DFT results

- SnPtS4 (space group P2/m): LDA calculated band gap 0.6 eV
- Re2SbS2 (space group P21/m): SCAN calculated band gap 0.0 eV
- Rh2O3 (space group R-3c), (0001) surface plane, slab thickness = 7.0 Å: HSE06 (remark: doubtful: the step to a band edge, which was taken from another method's bands, may not hold here) calculated band gap 1.7 eV [observed: bulk Rh2O3 (I, R-3c): band gap = 1.4 eV]
- In4TeSe2S (space group Pm), nanosheet, thickness 1 layer: PBE0@PBE calculated band gap 2.8 eV